formula	system	functional	remark	result
Fm-3m ZrN(100) on top of Ia-3 Lu2O3(100)	-	r²SCAN+rVV10 with HSE06 band edges	this method failed a lab check: a barrier's change between two metals on one substrate	n-type SBH 1.00 eV; p-type SBH 4.71 eV
P6_3/mmc NiSb(10-10) on top of I-42d CuGaS2(110)	-	r²SCAN+rVV10 with HSE06 band edges	this method failed a lab check: a barrier's change between two metals on one substrate	n-type SBH 1.18 eV; p-type SBH 1.00 eV
Fd-3m ZrMo2(110) on R-3m RbHoSe2(10-14)	-	r²SCAN+rVV10 with HSE06 band edges	this method failed a lab check: a barrier's change between two metals on one substrate; 4f levels left out	n-type SBH 0.51 eV; p-type SBH 2.05 eV
Ca5Si3/Si(110) interface, with interfacial S	-	r²SCAN with HSE06 band edges	this method failed its lab check	n-type SBH 0.68 eV; p-type SBH 0.44 eV
O_i at the C49-TiSi2(010)/Si(001) interface	1.69×10¹⁴ cm⁻²	r²SCAN	another sort of site lies lower; an idealized interface; this method failed its lab check	Φ_Bn 0.56 eV; valence-band Schottky barrier 0.22 eV
P2_1/m TaSe3(001) on top of Ia-3d Y3Al5O12(110)	-	r²SCAN+rVV10 with HSE06 band edges	this method failed a lab check: a barrier's change between two metals on one substrate	n-type SBH 3.28 eV; p-type SBH 2.96 eV
monolayer MoSSe (Se side down) on Bi(0001)	-	r²SCAN+rVV10 with HSE06 band edges	this method failed a lab check: a barrier's change between two contacts, against spectra	n-type SBH 0.327 eV; p-type SBH 1.62 eV
Os(0001)/BaO-terminated BaSnO3(001)	-	r²SCAN+rVV10 with HSE06 band edges	the interface didn't stay intact	n-type SBH -0.30 eV
P4/nmm Ta2Se(001) on top of Ia-3 Lu2O3(100)	-	r²SCAN+rVV10 with HSE06 band edges	this method failed a lab check: a barrier's change between two metals on one substrate	n-type SBH 3.37 eV; p-type SBH 2.35 eV
Ti5Si3(0001)/Si(111) contact with Bi dopant atoms on interfacial Si sites	1.95×10¹⁴ cm⁻²	r²SCAN	a nearly equal site gives another shift; an idealized interface; this method failed its lab check	Φ_Bn 0.28 eV; valence-band Schottky barrier 0.50 eV
ScRh3/GaP(100) interface	-	r²SCAN with HSE06 band edges	this method failed its lab check	n-type SBH 0.98 eV; p-type SBH 1.25 eV
Im-3m K(100) on Pnnm RuP2(101)	-	r²SCAN+rVV10 with HSE06 band edges	this method failed a lab check: a barrier's change between two metals on one substrate	n-type SBH 0.70 eV; p-type SBH 0.34 eV